Simulation summary

[HSE06-D3//r2SCAN+rVV10] ZrCp(NMe2)3 adsorbed on bare β-Si3N4(0001), coverage 0.67 per nm², intact (remark: not checked against measurements; partly dissociated, with a bond stretched by over 18%; the surface is metastable, as it has a lower form): adsorption energy E_ads (negative = exothermic) = -8.21 eV
[RPBE//rev-vdW-DF2] adsorbed HCHO on Ir(111) with preadsorbed CO at 7.8 per nm², A = 1.03 nm² (remark: the same calculation in rev-vdW-DF2 missed its lab check on clean surfaces; the layer rearranges into a higher form than its reference, and a lower one may exist): E_ads (negative if bound) = 0.43 eV
[RPBE//rev-vdW-DF2] SiH3Cl adsorbed on Si-terminated MnP-type RhSi(011) (axes b < a < c) precovered with 4.4 PF3 per nm², 1.58 nm² cell (remark: the same calculation in rev-vdW-DF2 missed its lab check on clean surfaces; an adsorbed state may be short-lived): E_ads (negative if bound) = 0.30 eV
[rev-vdW-DF2] EtOH adsorbed on bare WC(0001), ending in W, associative (non-dissociative) adsorption at 1.14 nm⁻² (remark: the same calculation in r2SCAN+rVV10 missed its lab check): adsorption energy E_ads (negative = exothermic) = -0.96 eV
[rev-vdW-DF2] NbCl5 on Si-precovered (13.7 nm⁻²), Si-terminated NbSi2(10-12), A = 1.53 nm² (remark: this method missed its lab check on clean surfaces; a ligand has nearly left the adsorbed molecule; the layer has a lower arrangement that the search missed): E_ads (negative if bound) = -1.51 eV
[HSE06-D3//r2SCAN+rVV10] XeF2 adsorbed on a free monolayer of WS2, coverage 0.72 per nm², intact (remark: not checked against measurements): adsorption energy E_ads (negative = exothermic) = -0.38 eV
[RPBE-D3//r2SCAN+rVV10] SiH3(NiPr2) adsorbed on GaN(0001), with OH on three in four of the top Ga atoms and H2O on the rest, coverage 0.95 per nm², intact (remark: not checked against measurements; the slab has an unscreened polarization field; the surface is metastable, as it has a lower form): adsorption energy E_ads (negative = exothermic) = -0.50 eV
[RPBE//rev-vdW-DF2] SiH2Cl2 adsorbed on Ru/Si-terminated CsCl-type RuSi(110) precovered with 16.5 Ru per nm², A = 0.97 nm² (remark: the same calculation in rev-vdW-DF2 missed its lab check on clean surfaces; the program warned about an electronic state; an adsorbed state may be short-lived; it may split as it lands): E_ads (negative if bound) = 0.27 eV
[rev-vdW-DF2//r2SCAN+rVV10] adsorbed CHF3 on the hydroxylated (001) surface of monoclinic HfO2, with 7.6 bridging OH groups per nm², associative (non-dissociative) adsorption at 0.95 nm⁻² (remark: not checked against measurements): adsorption energy E_ads (negative = exothermic) = -0.34 eV
[r2SCAN+rVV10//rev-vdW-DF2] CH3N(CH3)CH2CH2NCH2 adsorbed on CoSi2(110) exposing both Co and Si atoms (remark: the same calculation in rev-vdW-DF2 missed its lab check): E_ads (negative if bound) = -2.97 eV, formation energy w.r.t. CH4(g) + NH3(g) + H2(g) = 4.01 eV
[r2SCAN+rVV10] CO adsorbed on GaAs(110), with one OH on each top Ga and one H on each top As, coverage 0.74 per nm², intact (remark: not checked against measurements; the surface is metastable, as it has a lower form; at best metastable, as a reacted form is lower in r2SCAN+rVV10): adsorption energy E_ads (negative = exothermic) = -0.19 eV
[rev-vdW-DF2//r2SCAN+rVV10] SiH2(NHtBu)2 adsorbed on bare β-Ga2O3(010), associative (non-dissociative) adsorption at 0.49 nm⁻² (remark: not checked against measurements; the surface is metastable, as it has a lower form; at best metastable, as a reacted form is lower in r2SCAN+rVV10; a bond of the surface opens): adsorption energy E_ads (negative = exothermic) = -3.12 eV
[rev-vdW-DF2] CH3 adsorbed on Al-terminated Al3Ti(110) precovered with 10.0 Cl per nm², 1.4 nm² cell (remark: this method missed its lab check on clean surfaces; the surface itself rearranges; the layer rearranges into a lower form than its reference; an adsorbed state may be short-lived; may include a further rebuilding of the surface): E_ads (negative if bound) = -1.25 eV, ΔΔE_ads vs. clean surface (positive = weaker binding) = 0.68 eV
[RPBE//rev-vdW-DF2] Rh(acac)3 adsorbed on Rh(211) precovered with 5.6 NH per nm², 1.78 nm² cell, acac: acetylacetonate (remark: the same calculation in rev-vdW-DF2 missed its lab check on clean surfaces): E_ads (negative if bound) = 0.30 eV
[RPBE-D3//r2SCAN+rVV10] CoCp(CO)2 adsorbed on fluorinated rutile TiO2(110), with 5.2 terminal F and 5.2 bridging F per nm², coverage 0.87 per nm², intact (remark: not checked against measurements; its spin isn't that in which it was relaxed; the gap nearly closes, so it's sensitive to the cell and method; depends on the slab's thickness; the surface is metastable, as it has a lower form): adsorption energy E_ads (negative = exothermic) = -0.81 eV
[rev-vdW-DF2//r2SCAN+rVV10] GaMe3 adsorbed on α-cristobalite SiO2(101) with 4.9 NH2 per nm², associative (non-dissociative) adsorption at 0.61 nm⁻² (remark: not checked against measurements; the surface is metastable, as it has a lower form): adsorption energy E_ads (negative = exothermic) = -0.98 eV